Crystal  System  Method  Remark  min. accepted H-bond length (H···A, donor O) [Å]  Height h above the top non-H atom of the adsorbate-free slab [Å]
hydroxylated monoclinic (-111) HfO2 with surface densities of 2.3 × 10¹⁴ cm⁻² terminal OH, 2.3 × 10¹⁴ cm⁻² bridging OH and 2.3 × 10¹⁴ cm⁻² H2O  Cl atom (no bond to the surface; accepting 3 H bonds from O) of reacted SiCl4 (split into Cl3Si (on Hf and O) and Cl (with no bond to the surface)), adsorbed at an areal density of 0.76/nm²  r²SCAN+rVV10  other products may be lower  1.87  1.7